rhombohedral Co₂Fe₃ (R3̄m, No. 166) by r²SCAN → cell volume per atom 11.4 A^3/atom
monoclinic Al₈FeMo₂ (C2/m, No. 12) by r²SCAN → formation energy from the elements -0.28 eV/atom
AuAlWO6 (P2/c) by r²SCAN → magnetic moment per atom 0.00 μB per atom
Zr2TiO6 (P21/c) by r²SCAN → calculated minimum direct band gap 2.96 eV
monoclinic AgCuO₂Pd (P2, No. 3) by r²SCAN → formation energy from the elements -0.46 eV/atom
Sc4Si3 (C2/c) by r²SCAN (remark: the magnetic order is undecided) → maximum local magnetic moment 0.21 μB, spontaneous magnetization 0.09 T, magnitude of the spin polarisation of the Fermi-level density of states 32 %, FM stabilisation energy against the most favourable competing order 0.0 meV per magnetic atom
orthorhombic BaF₅Ru (P2₁2₁2₁, No. 19), double counting: following, bands: pbesol, kelvin: 600 by PBEsol+DMFT at 600 K → proportion of the DMFT states at the poorer bandgap edge belonging to one kind of magnetic ion 89 %
monoclinic CsMgCl₃·6H₂O(112) (C2/c, No. 15) by r²SCAN → E_surf 0.24 J/m2
orthorhombic Mn₃Pd₂V (Cmmm, No. 65) by r²SCAN → D_calc 8.09 g cm⁻³, formation energy ΔEcp relative to the most competing phases 39 meV per atom, cohesive energy 4.16 eV/atom, density of states at the Fermi level 0.27 per eV per atom
orthorhombic CuO₆Ru₂ (Pbcn, No. 60) by r²SCAN+U → D_calc 6.33 g cm⁻³
YNiSn3 (Pbcm) by r²SCAN → formation energy from the elements -0.43 eV/atom
CoSbO4 (I41md) by HSE → mean altermagnetic spin-splitting energy calculated with the HSE06 hybrid functional 0.096 eV
orthorhombic Fe₄OTe₅ (Pmc2₁, No. 26) by r²SCAN → shear modulus 9 GPa, Young's modulus E 24 GPa
AgBr (P63/mmc) by r²SCAN+rVV10 → shear modulus 7 GPa, Young's modulus E 21 GPa [experimental value: AgBr (Fm-3m): shear modulus = 8.8 GPa, Young's modulus = 25.3 GPa]
monoclinic Mg₅P₂Te₂ (P2₁/m, No. 11) by r²SCAN+rVV10 → magnetic moment per atom 0.00 μB per atom
Li2MoTe3 (P1) by r²SCAN → D_calc 4.88 g cm⁻³, formation energy ΔEcp relative to the most competing phases 84 meV per atom, cohesive energy 3.26 eV/atom
hexagonal AsFe₃ (P6₃/mmc, No. 194) by GGA-PBEsol → D_calc 8.80 g cm⁻³, formation energy ΔEcp relative to the most competing phases 149 meV per atom, density of states at the Fermi level 0.91 per eV per atom
cubic Fe₂SbTi (Fm3̄m, No. 225), double counting: fixed, bands: r2scan, kelvin: 600 by r²SCAN+DMFT at 600 K with a fixed double counting, paramagnetic → DMFT spectral gap in the paramagnetic state 0.0 eV, largest screened local moment along one axis from paramagnetic DMFT 0.80 μB, largest single-axis instantaneous local moment from dynamical mean-field theory 1.78 μB
rhombohedral CaCoCuTiV (R3̄m, No. 166) by r²SCAN (remark: the magnetic order is undecided) → maximum local magnetic moment 1.41 μB, spontaneous magnetization 0.00 T, magnitude of the spin polarisation of the Fermi-level density of states 0.00 %
tetragonal Ba₂BiCoO₅ (I4/mmm, No. 139) by r²SCAN+U → maximum local magnetic moment 1.99 μB, spontaneous magnetization 0.00 T, FM stabilisation energy against the most favourable competing order -21 meV per magnetic atom
monoclinic Bi₂Te₅V (Pm, No. 6) by r²SCAN+rVV10 → D_calc 7.18 g cm⁻³, formation energy ΔEcp relative to the most competing phases 95 meV per atom, cohesive energy 3.10 eV/atom
HfTaCr4 (F-43m) by r²SCAN → cell volume per atom 14.1 A^3/atom
triclinic Li₂₇Mg₆Mn₅N₂₂ (P1, No. 1) by r²SCANh → formation energy from the elements -0.62 eV/atom
orthorhombic BaCrMoTe₄ (Pnma, No. 62) by r²SCAN → formation energy from the elements -0.76 eV/atom